Computed values

r2SCAN+rVV10 run on Y3Cu11 (space group Immm) finished: crystal density = 7.51 g/cm3, energy relative to competing phases = 30 meV atom⁻¹, cohesive energy per atom = 4.35 eV per atom, D(E_F) = 0.49 per eV per atom
DFT-r2SCAN run on β-NaFeO2-type lithium indium sulfide finished: crystal density = 3.37 g/cm3, energy relative to competing phases = -64 meV atom⁻¹, cohesive energy per atom = 3.60 eV per atom; vs lab value: density = 3.54 g/cm³ (orthorhombic)